Calculations on Sc at the Ti position in rhombohedral BaTiO3 with DD-RSH-CAM (remark: less sure for a partly filled d or f shell; set by a bond between the host's own atoms, which hardly bind the guest; this method missed its lab check) yield a transition level above valence band (+1/-1) of 1.32 eV and a transition level below conduction band (+1/-1) of 3.87 eV. With DFT-HSE06, we obtain for Janus 2H WSSe monolayer (no substrate) with substitutional Mo_W (remark: such values missed their lab check) a transition level above valence band (0/-1) of 2.51 eV, a transition level below conduction band (0/-1) of -0.27 eV and a transition level relative to the vacuum level (0/-1) of -3.31 eV. Calculations on Mo-substitutional Bi in freestanding ML 2H-MoSe2 with r2SCAN+rVV10 + SOC (remark: such values missed their lab check) yield a transition level above valence band (-1/-2) of 1.84 eV, a transition level below conduction band (-1/-2) of -0.38 eV and a transition level relative to the vacuum level (-1/-2) of -3.64 eV. With DD-r2SCAN, we obtain for a defect pair of Sc at the Si position and interstitial C in 4H-SiC (at the k site of Si, total magnetic moment 0 μ_B for q = +1 and 1 μ_B for q = 0) a transition level above valence band (+1/0) of 1.67 eV and a transition level below conduction band (+1/0) of 1.83 eV. With DFT-r2SCAN, we obtain for a defect pair of Ga at a substitutional site and In at a substitutional site in diamond cubic Si (space group Fd-3m, no. 227) (total magnetic moment 0 μB for q = 0 and 1 μB for q = -1) (remark: this method missed its lab check) a transition level above valence band (0/-1) of 0.41 eV and a transition level below conduction band (0/-1) of 0.37 eV. Calculations on a defect pair of Ge at the Al position and Hf at the Al position in α-Al2O3 (lowest formation energy configuration for each q) with DFT-HSE06 (remark: not checked against measurements) yield a transition level above valence band (-1/-2) of 6.87 eV, a pressure coefficient of the transition level's height above the valence band (-1/-2) of 32 meV/GPa and a pressure coefficient of the transition level's depth below the conduction band (-1/-2) of 19 meV/GPa. Calculations on Au on La's site in hexagonal La2O3 (space group P-3m1) with r2SCAN with HSE06 band edges (remark: spin-orbit coupling matters here, and is left out; less sure for a partly filled d or f shell; r2SCAN misplaces the host's 4f levels; the host's gap may be too narrow) yield a transition level above valence band (0/-2) of 2.27 eV, a transition level below conduction band (0/-2) of 3.01 eV, a transition level above valence band (-2/-4) of 3.80 eV and a transition level below conduction band (-2/-4) of 1.49 eV. Calculations on a N interstitial in monoclinic ZrO2 (total magnetic moment 0 μB for q = +3 and 1 μB for q = +2) with DD-r2SCAN yield a transition level above valence band (+3/+2) of 1.38 eV and a transition level below conduction band (+3/+2) of 4.63 eV.